Simulation summary

Calculations on a short-circuited MoSi2(110)/wurtzite Al0.86Sc0.14N(0001)/MoSi2(110) capacitor (8 cation planes thick, ordered alloy with zigzag chains of the rarer cation, tetragonal MoSi2 strained to fit the film, abrupt single-domain model) with PBEsol with a finer k-mesh on r²SCAN+rVV10 geometries (remark: the same calculation in HSE06 missed its lab check; the electrode is strained by up to 7.5%; an electrode reconstructed) yield an electron barrier height for polarization directed away from the interface of 1.50 eV, an n-type SBH (polarization into the interface) of 1.74 eV, a Φp (P pointing away from the interface) of 1.98 eV and a p-type SBH (polarization into the interface) of 1.74 eV. With HSE06 band edges on the r²SCAN+rVV10 line-up, we obtain for the short-circuited TiN(111)/Pca2_1-Hf0.5Zr0.5O2(001)/TiN(111) heterostructure with each electrode terminated by its Ti plane (single-domain ordered alloy with 8 cation layers, abrupt contacts to rock-salt TiN strained to the film's lattice, zero of polarization at cubic fluorite, polarized away from the top contact, where 1/2 N is added per outermost cation) (remark: this method missed its lab check; the film became distorted at an interface) an n-type SBH (polarization into the interface) of 0.79 eV.